DFT results

## P42/nmc tetragonal Hf₀.₅Zr₀.₅O₂, Sr on 3.12% of cation sites, compensating O vacancies on 1.56% of O sites, -1% biaxial strain relative to the polar phase's (001) plane, lowest-energy orientation for this phase, one Zr₁₆Hf₁₅SrO₆₃ SQS cell
LDA results
remark: the same calculation in r2SCAN+rVV10 missed its lab check; linear only in small fields
mean static k value at fixed strain: 44.5
static ε^S_33 in the film frame, with the fourfold axis in the film plane: 58.1
lowest principal static κ at fixed strain: 21.5
intermediate principal value of the clamped static dielectric tensor: 51.6
ε_max^S (static, largest principal value): 60.5

## polar Pca2₁ HfO₂ with cation-site fractions of 3.12% Al and 3.12% Nb, unstressed, disorder represented by a single Hf₃₀AlNbO₆₄ quasirandom cell
LDA results
mean static k value at fixed strain: 21.8
static dielectric constant along the long a axis at fixed strain: 19.3
ε_22^S (static): 24.0
clamped static relative permittivity along the polar axis c: 21.9

## Hf₀.₅Zr₀.₅O₂ (Pca2₁) doped with Ce at 6.25% of the cation sublattice, (001) layer biaxially strained by -1%, one Hf₁₅Zr₁₅Ce₂O₆₄ quasirandom cell, no configurational averaging
LDA results
remark: not checked against measurements
mean static k value at fixed strain: 23.3
static dielectric constant normal to the film at fixed strain: 24.6
average high-frequency dielectric constant ε_∞: 5.50
static dielectric constant along the long a axis at fixed strain: 20.4
ε_22^S (static): 25.0
clamped static relative permittivity along the polar axis c: 24.6

## Sn-doped monoclinic Hf₀.₅Zr₀.₅O₂ (P21/c) with 12.5% of cation sites substituted, unstressed, disorder represented by a single Hf₁₄Zr₁₄Sn₄O₆₄ quasirandom cell
HSE06 results
mean static k value at fixed strain: 18.5
lowest principal static κ at fixed strain: 15.1
intermediate principal value of the clamped static dielectric tensor: 18.8
ε_max^S (static, largest principal value): 21.5

## O-deficient, Bi-doped monoclinic ZrO₂ (P21/c), 18.8% of cation sites holding Bi and 4.69% of O sites empty for charge neutrality, unstressed, disorder represented by a single Zr₂₆Bi₆O₆₁ quasirandom cell
PBEsol results
mean static k value at fixed strain: 22.9
lowest principal static κ at fixed strain: 19.9
intermediate principal value of the clamped static dielectric tensor: 24.2
ε_max^S (static, largest principal value): 24.7

## polar orthorhombic Hf₀.₇₅Zr₀.₂₅O₂ (space group 29) with cation-site Sr at 3.12% and compensating O vacancies on 1.56% of the O sublattice, unstressed, disorder represented by a single Hf₂₃Zr₈SrO₆₃ quasirandom cell
PBEsol results
mean static k value at fixed strain: 23.3
static dielectric constant along the long a axis at fixed strain: 20.8
ε_22^S (static): 25.0
clamped static relative permittivity along the polar axis c: 24.2

## P42/nmc tetragonal HfO₂, Mn on 3.12% of cation sites, compensating O vacancies on 1.56% of O sites, unstressed, disorder represented by a single Hf₃₁MnO₆₃ quasirandom cell
PBEsol results
remark: the same calculation in r2SCAN+rVV10 missed its lab check; the tetragonal cell is distorted, and is tetragonal only on average; the cell is held, and may deform if free; linear only in small fields; functionals disagree widely
mean static k value at fixed strain: 39.7
lowest principal static κ at fixed strain: 20.8
intermediate principal value of the clamped static dielectric tensor: 44.2
ε_max^S (static, largest principal value): 54.1

## HfO₂:(Sc,H) in the polar Pca2₁ phase, 3.12% cation-site Sc and 1.56% anion-site H, unstressed, disorder represented by a single Hf₃₁ScO₆₃H quasirandom cell
r2SCAN+rVV10 results
mean static k value at fixed strain: 20.8
static dielectric constant along the long a axis at fixed strain: 18.5
ε_22^S (static): 22.3
clamped static relative permittivity along the polar axis c: 21.4

## rutile (100) TiO₂/SnO₂ SL, 2 and 1 cation planes in turn, stress-free, space group Pnn2, the ideal rutile cell's axes, single domain at 0 K and fixed strain
LDA results
remark: the same calculation in r2SCAN+rVV10 missed its lab check; the rutile cell can't hold a distortion that may lower it; functionals disagree on how polar it is; the cell is polar, so this may be a frozen ferroelectric's response; undoped rutile TiO2 comes out much too soft
average total (electronic + ionic) dielectric constant: 202
static dielectric constant along the stacking direction: 31.4
a-axis static dielectric constant: 31.4
static κ along the b axis: 42.2
static dielectric tensor component ε_cc: 530

## rutile TiO₂ with 2 Er_Ti and 1 V_O per 8-f.u. cell, clamped single-domain crystal at 0 K, lowest-energy atomic arrangement found, optimized at zero stress, space group Imm2, referred to ideal rutile axes a ≤ b
PBEsol results
remark: the same calculation in r2SCAN+rVV10 missed its lab check; undoped rutile TiO2 comes out much too soft
average total (electronic + ionic) dielectric constant: 34.9
a-axis static dielectric constant: 30.9
static κ along the b axis: 30.9
static dielectric tensor component ε_cc: 42.8

## Hf₀.₅Zr₀.₅O₂, tetragonal, S.G. P42/nmc, cation sites 6.25% Sc and 6.25% Ta, unstressed, disorder represented by a single Hf₁₄Zr₁₄Sc₂Ta₂O₆₄ quasirandom cell
LDA results
remark: the same calculation in r2SCAN+rVV10 missed its lab check
mean static k value at fixed strain: 51.9
lowest principal static κ at fixed strain: 19.9
intermediate principal value of the clamped static dielectric tensor: 64.1
ε_max^S (static, largest principal value): 71.7

## polar Pca2₁ ZrO₂ with cation-site fractions of 3.12% Zn and 3.12% Mo, unstressed, disorder represented by a single Zr₃₀ZnMoO₆₄ quasirandom cell
PBEsol results
mean static k value at fixed strain: 28.4
static dielectric constant along the long a axis at fixed strain: 23.9
ε_22^S (static): 30.7
clamped static relative permittivity along the polar axis c: 30.6

## monoclinic (P21/c) ZrO2 with Gd on 3.12% of the cation sites and F on 1.56% of the anion sites, stress-free, one quasi-random Zr31GdO63F cell
r2SCAN results
mean static k value at fixed strain: 20.0
lowest principal static κ at fixed strain: 16.5
intermediate principal value of the clamped static dielectric tensor: 21.0
ε_max^S (static, largest principal value): 22.4

## t-phase ZrO₂ (space group P42/nmc) with 12.5 cation% Sn, unstressed, disorder represented by a single Zr₂₈Sn₄O₆₄ quasirandom cell
PBEsol results
remark: the same calculation in r2SCAN+rVV10 missed its lab check; functionals disagree widely
mean static k value at fixed strain: 60.4
lowest principal static κ at fixed strain: 19.8
intermediate principal value of the clamped static dielectric tensor: 73.1
ε_max^S (static, largest principal value): 88.3

## perovskite SrSnO3, (111) film at +2% biaxial strain, space group P21/c, pseudocubic axes a ≤ b ≤ c, single domain at 0 K and fixed strain
LDA results
remark: not checked against measurements
average total (electronic + ionic) dielectric constant: 16.9
zero-frequency dielectric constant for E ⊥ film plane: 15.5
a-axis static dielectric constant: 16.3
static κ along the b axis: 16.3
static dielectric tensor component ε_cc: 18.1

## Ca₃Zr₂O₇ in the Ruddlesden-Popper structure, (001) film at +2% biaxial strain, space group Cmc21, the ideal Ruddlesden-Popper cell's axes a ≤ b, single domain at 0 K and fixed strain
LDA results
remark: not checked against measurements
average total (electronic + ionic) dielectric constant: 28.3
zero-frequency dielectric constant for E ⊥ film plane: 20.8
a-axis static dielectric constant: 32.0
static κ along the b axis: 32.0
static dielectric tensor component ε_cc: 20.8

## O-deficient, Zn-doped monoclinic Hf₀.₅Zr₀.₅O₂ (P21/c), 9.38% of cation sites holding Zn and 4.69% of O sites empty for charge neutrality, unstressed, disorder represented by a single Zr₁₅Hf₁₄Zn₃O₆₁ quasirandom cell
LDA results
mean static k value at fixed strain: 18.2
lowest principal static κ at fixed strain: 15.8
intermediate principal value of the clamped static dielectric tensor: 19.1
ε_max^S (static, largest principal value): 19.7

## P42/nmc tetragonal HfO₂, Nd on 6.25% of cation sites, compensating O vacancies on 1.56% of O sites, -2% biaxial strain relative to the polar phase's (001) plane, lowest-energy orientation for this phase, one Hf₃₀Nd₂O₆₃ SQS cell
PBEsol results
remark: the same calculation in r2SCAN+rVV10 missed its lab check; the tetragonal cell is distorted, and is tetragonal only on average
mean static k value at fixed strain: 34.3
static ε^S_33 in the film frame, with the fourfold axis in the film plane: 36.9
lowest principal static κ at fixed strain: 24.0
intermediate principal value of the clamped static dielectric tensor: 32.6
ε_max^S (static, largest principal value): 46.1

## t-phase ZrO₂ (space group P42/nmc) with 6.25 cation% Ti, 0% biaxial strain relative to the polar phase's (111) plane, lowest-energy orientation for this phase, one Zr₃₀Ti₂O₆₄ SQS cell
LDA results
remark: the same calculation in r2SCAN+rVV10 missed its lab check
mean static k value at fixed strain: 43.6
static ε_zz at fixed strain, z along the film normal and the fourfold axis at about 55° to z: 37.5
lowest principal static κ at fixed strain: 20.8
intermediate principal value of the clamped static dielectric tensor: 44.2
ε_max^S (static, largest principal value): 65.6

## Hf₀.₅Zr₀.₅O₂ (Pca2₁) doped with Ce at 12.5% of the cation sublattice, unstressed, disorder represented by a single Hf₁₄Zr₁₄Ce₄O₆₄ quasirandom cell
r2SCAN results
mean static k value at fixed strain: 26.3
static dielectric constant along the long a axis at fixed strain: 22.6
ε_22^S (static): 27.8
clamped static relative permittivity along the polar axis c: 28.4

## Ruddlesden-Popper Sr5Ti4O13, (001) film at +1% biaxial strain, space group Cmc21, the ideal Ruddlesden-Popper cell's axes a ≤ b, single domain at 0 K and fixed strain
r2SCAN+rVV10 with PBEsol's Born charges and ε∞ results
remark: this method missed its lab check; functionals disagree on how polar it is; the cell is polar, so this may be a frozen ferroelectric's response; its symmetry isn't settled
average total (electronic + ionic) dielectric constant: 169
zero-frequency dielectric constant for E ⊥ film plane: 41.1
a-axis static dielectric constant: 233
static κ along the b axis: 233
static dielectric tensor component ε_cc: 41.1

## O-deficient, Y-doped monoclinic Hf₀.₅Zr₀.₅O₂ (P21/c), 6.25% of cation sites holding Y and 1.56% of O sites empty for charge neutrality, 0% biaxial strain relative to the polar phase's (001) plane, lowest-energy orientation for this phase, one Hf₁₅Zr₁₅Y₂O₆₃ SQS cell
r2SCAN+rVV10 results
remark: not checked against measurements
mean static k value at fixed strain: 18.1
zero-frequency out-of-plane permittivity, strain-clamped, with the long axis along the film normal and an in-plane twofold axis: 15.5
average high-frequency dielectric constant ε_∞: 4.67
lowest principal static κ at fixed strain: 15.2
intermediate principal value of the clamped static dielectric tensor: 19.2
ε_max^S (static, largest principal value): 19.7

## perovskite-phase SrTiO₃ with Ce occupying 1 of the Ti sites in 4 formula units, stress-free, space group P1, pseudocubic axes a ≤ b ≤ c, single domain at 0 K and fixed strain
PBEsol results
remark: the same calculation in r2SCAN+rVV10 missed its lab check; the cell is polar, so this may be a frozen ferroelectric's response; omits the quantum motion that keeps real SrTiO3 non-polar
average total (electronic + ionic) dielectric constant: 43.6
a-axis static dielectric constant: 48.8
static κ along the b axis: 50.5
static dielectric tensor component ε_cc: 31.3

## monoclinic (P21/c) Hf0.5Zr0.5O2 with Dy on 18.8% of the cation sites and compensating vacancies on 4.69% of the O sites, stress-free, one quasi-random Hf13Zr13Dy6O61 cell
PBEsol results
mean static k value at fixed strain: 18.6
lowest principal static κ at fixed strain: 16.4
intermediate principal value of the clamped static dielectric tensor: 19.1
ε_max^S (static, largest principal value): 20.2

## ZrO₂:(La,F) in the polar Pca2₁ phase, 3.12% cation-site La and 1.56% anion-site F, unstressed, disorder represented by a single Zr₃₁LaO₆₃F quasirandom cell
PBEsol results
mean static k value at fixed strain: 26.8
static dielectric constant along the long a axis at fixed strain: 22.8
ε_22^S (static): 29.2
clamped static relative permittivity along the polar axis c: 28.2

## anatase TiO₂ co-doped with 1 Be substituting for Ti and 2 interstitial H per 16 formula units, lowest-energy arrangement identified, zero stress, space group P1, ideal anatase setting with a ≤ b, monodomain, clamped (constant-strain) response at 0 K
LDA results
remark: the same calculation in r2SCAN+rVV10 missed its lab check
average total (electronic + ionic) dielectric constant: 41.1
a-axis static dielectric constant: 45.7
static κ along the b axis: 52.5
static dielectric tensor component ε_cc: 25.2

## perovskite phase of BaSnO₃, (110) film at +2% biaxial strain, space group Ibam, pseudocubic axes a ≤ b, single domain at 0 K and fixed strain
PBEsol results
remark: not checked against measurements; its symmetry isn't settled; the gap is narrow, which makes responses unsure
average total (electronic + ionic) dielectric constant: 23.2
zero-frequency dielectric constant for E ⊥ film plane: 20.5
a-axis static dielectric constant: 22.5
static κ along the b axis: 22.5
static dielectric tensor component ε_cc: 24.6

## monoclinic (P21/c) HfO2 with Al on 6.25% of the cation sites and compensating vacancies on 1.56% of the O sites, clamped to the polar phase's (001) plane at +1% biaxial strain, in its own lowest orientation, one quasi-random Hf30Al2O63 cell
r2SCAN+rVV10 results
remark: not checked against measurements
mean static k value at fixed strain: 16.8
clamped out-of-plane static permittivity, with the long and twofold axes both in the film plane: 19.4
average high-frequency dielectric constant ε_∞: 4.47
lowest principal static κ at fixed strain: 14.1
intermediate principal value of the clamped static dielectric tensor: 16.8
ε_max^S (static, largest principal value): 19.5

## polar orthorhombic (Pca21) ZrO2 with Gd on 6.25% of the cation sites and F on 3.12% of the anion sites, stress-free, one quasi-random Zr30Gd2O62F2 cell
HSE06 results
mean static k value at fixed strain: 24.6
static dielectric constant along the long a axis at fixed strain: 20.5
ε_22^S (static): 26.3
clamped static relative permittivity along the polar axis c: 26.9

## HfO₂, tetragonal, S.G. P42/nmc, cation sites 6.25% Al and 6.25% Ta, +2% biaxial strain relative to the polar phase's (001) plane, lowest-energy orientation for this phase, one Hf₂₈Al₂Ta₂O₆₄ SQS cell
LDA results
remark: the same calculation in r2SCAN+rVV10 missed its lab check; the tetragonal cell is distorted, and is tetragonal only on average
mean static k value at fixed strain: 36.2
static ε^S_33 in the film frame, with the fourfold axis in the film plane: 37.6
lowest principal static κ at fixed strain: 17.6
intermediate principal value of the clamped static dielectric tensor: 35.7
ε_max^S (static, largest principal value): 55.4

## polar orthorhombic (Pca2_1) Hf₀.₅Zr₀.₅O₂, Si on 6.25% of cation sites, uncompensated O vacancies on 1.56% of O sites, unstressed, disorder represented by a single Hf₁₅Zr₁₅Si₂O₆₃ quasirandom cell
HSE06 results
remark: not checked against measurements; the polar phase is strongly distorted
mean static k value at fixed strain: 26.0
average high-frequency dielectric constant ε_∞: 4.53
static dielectric constant along the long a axis at fixed strain: 19.0
ε_22^S (static): 27.4
clamped static relative permittivity along the polar axis c: 31.4

## monoclinic (P21/c) Hf0.5Zr0.5O2 with Be on 3.12% of the cation sites and compensating vacancies on 1.56% of the O sites, clamped to the polar phase's (111) plane at 0% biaxial strain, in its own lowest orientation, one quasi-random Zr16Hf15BeO63 cell
r2SCAN+rVV10 results
remark: not checked against measurements; the monoclinic phase is strongly distorted
mean static k value at fixed strain: 27.1
ε_zz(0) at fixed strain, z along the film normal, long axis ≈55° and twofold axis ≈55° from z, z within its acute angle: 24.2
average high-frequency dielectric constant ε_∞: 4.66
lowest principal static κ at fixed strain: 17.9
intermediate principal value of the clamped static dielectric tensor: 24.2
ε_max^S (static, largest principal value): 39.2